We ran rev-vdW-DF2 on the band of the rock of CH3 bonded to Si (the highest in wavenumber of 3 such; 3 modes per cell) at the reacting site after the step O-H* + SiMe3(NMe2) → O-SiMe3* + HNMe2 on a-HfO2 (6.7 OH/nm²) (A_cell = 1.2 nm²) (remark: such values missed their lab check in r2SCAN+rVV10; one small patch, and a learned potential made the glass; the product may have lower forms) and found that its intensity-weighted mean harmonic frequency is 826 cm⁻¹. When an O atom (bonded to 2 Ga and 2 Zn; to 1 Ga and 2 Zn without the defect; 2.94 Å from the defect) at interstitial H (charge -1; as a hydroxyl; nearest metals Ga at 2.4 Å, Ga at 2.5 Å, Zn at 2.8 Å, Ga at 2.8 Å and Zn at 3.3 Å) in amorphous Ga-Zn oxide (Ga:Zn = 1:2) is calculated with r²SCAN (remark: such values missed their lab check; a learned potential made the glass; it may ionize in a larger cell; metals trap two of the electrons, and in HSE06 such forms are almost never as stable as charge +1; includes a lasting rearrangement of the glass; the sign means little, as η is near 1), the oxygen-17 quadrupolar coupling C_Q is -3.49 MHz and the electric-field-gradient (EFG) asymmetry η is 0.97. We ran r2SCAN+rVV10 on the ligand transfer O* + COF2 → O-COF* + F*, which hands F to a top In atom (originally bonded to 5 O) on (111)-oriented bixbyite In2O3 with a clean surface (A = 1.78 nm² per surface cell) (remark: the saddle covers only a later part of the step) and found that its zero-point energy correction to the activation barrier, relative to the adsorbed state is -0.01 eV and its zero-point contribution to the energy of the transition state above the separated reactants is 0.04 eV. When vacancy-assisted Ta migration in Al3Ru2 (#139) (substituting for Al, as a complex with a vacant Al site) is calculated with RPBE on r2SCAN geometries (remark: not checked against measurements; a lower, disordered structure isn't counted; activation energies built on it missed their lab check), the in-plane migration barrier, (001) plane is 1.34 eV, the upper bound on the migration barrier for three-dimensional diffusion is 3.62 eV and the energy of the highest solute–vacancy exchange transition state above the lowest-energy solute–vacancy pair is 1.34 eV.